First-principles data

Task: estimate the DFT-r2SCAN result for Ti4NiN2 (Cmcm).
Answer: Ti 3d projected DOS at the Fermi level (states/eV per Ti atom) 0.74, Ni 3d projected DOS at the Fermi level (states/eV per Ni atom) 0.69 and N 2p projected DOS at the Fermi level (states/eV per N atom) 0.069

Q: What does DFT-r2SCAN give for MgMn3Rh4 (Pmmm)?
A: The Mn 3d projected DOS at the Fermi level (states/eV per Mn atom) is 0.58 and the Rh 4d projected DOS at the Fermi level (states/eV per Rh atom) is 0.81.

Task: estimate the r2SCAN+U result for BiPuO4 (I41/amd).
Answer: Bi 6s projected DOS at the Fermi level (states/eV per Bi atom) 0.19, Bi 6p projected DOS at the Fermi level (states/eV per Bi atom) 0.013, Pu 6d projected DOS at the Fermi level (states/eV per Pu atom) 0.032, Pu 5f projected DOS at the Fermi level (states/eV per Pu atom) 0.48 and O 2p projected DOS at the Fermi level (states/eV per O atom) 0.20

Task: estimate the DFT-r2SCAN result for Y10Ge3Sb3 (P-62m).
Answer: Y 4d projected DOS at the Fermi level (states/eV per Y atom) 0.89, Ge 4s projected DOS at the Fermi level (states/eV per Ge atom) 0.005, Ge 4p projected DOS at the Fermi level (states/eV per Ge atom) 0.081, Sb 5s projected DOS at the Fermi level (states/eV per Sb atom) 0.006 and Sb 5p projected DOS at the Fermi level (states/eV per Sb atom) 0.064

Q: What does DFT-r2SCAN give for YPtZnGe2 (I-4m2)?
A: The Y 4d projected DOS at the Fermi level (states/eV per Y atom) is 0.37, the Pt 5d projected DOS at the Fermi level (states/eV per Pt atom) is 0.15, the Zn 3d projected DOS at the Fermi level (states/eV per Zn atom) is 0.008, the Ge 4s projected DOS at the Fermi level (states/eV per Ge atom) is 0.025 and the Ge 4p projected DOS at the Fermi level (states/eV per Ge atom) is 0.16.

Q: What does DFT-r2SCAN give for Sc3PdSn3 (C2/m)?
A: The Sc 3d projected DOS at the Fermi level (states/eV per Sc atom) is 0.70, the Pd 4d projected DOS at the Fermi level (states/eV per Pd atom) is 0.18, the Sn 5s projected DOS at the Fermi level (states/eV per Sn atom) is 0.011 and the Sn 5p projected DOS at the Fermi level (states/eV per Sn atom) is 0.24.

Task: estimate the DFT-r2SCAN result for Ir5In2Sn5 (I4mm).
Answer: Ir 5d projected DOS at the Fermi level (states/eV per Ir atom) 0.67, In 5s projected DOS at the Fermi level (states/eV per In atom) 0.062, In 5p projected DOS at the Fermi level (states/eV per In atom) 0.27, Sn 5s projected DOS at the Fermi level (states/eV per Sn atom) 0.069 and Sn 5p projected DOS at the Fermi level (states/eV per Sn atom) 0.32

Q: What does r2SCAN+rVV10 give for telluronevskite (Bi3TeSe2) (P-3m1)?
A: The Bi 6s projected DOS at the Fermi level (states/eV per Bi atom) is 0.004, the Bi 6p projected DOS at the Fermi level (states/eV per Bi atom) is 0.066, the Te 5s projected DOS at the Fermi level (states/eV per Te atom) is 0.011, the Te 5p projected DOS at the Fermi level (states/eV per Te atom) is 0.015 and the Se 4p projected DOS at the Fermi level (states/eV per Se atom) is 0.008.

Task: estimate the r2SCAN+rVV10 result for TlAg5Te4 (Immm).
Answer: Tl 6s projected DOS at the Fermi level (states/eV per Tl atom) 0.16, Tl 6p projected DOS at the Fermi level (states/eV per Tl atom) 0.19, Ag 4d projected DOS at the Fermi level (states/eV per Ag atom) 0.10, Te 5s projected DOS at the Fermi level (states/eV per Te atom) 0.018 and Te 5p projected DOS at the Fermi level (states/eV per Te atom) 0.56

Q: What does DFT-r2SCAN give for MgNi6Zn6 (Immm)?
A: The Ni 3d projected DOS at the Fermi level (states/eV per Ni atom) is 0.67 and the Zn 3d projected DOS at the Fermi level (states/eV per Zn atom) is 0.012.

Q: What does DFT-r2SCAN give for Mg2PdSi (P63/mmc)?
A: The Pd 4d projected DOS at the Fermi level (states/eV per Pd atom) is 0.17 and the Si 3p projected DOS at the Fermi level (states/eV per Si atom) is 0.53.

Task: estimate the DFT-r2SCAN result for TaNb2V (P4/mmm).
Answer: Ta 5d projected DOS at the Fermi level (states/eV per Ta atom) 0.93, Nb 4d projected DOS at the Fermi level (states/eV per Nb atom) 1.12 and V 3d projected DOS at the Fermi level (states/eV per V atom) 1.33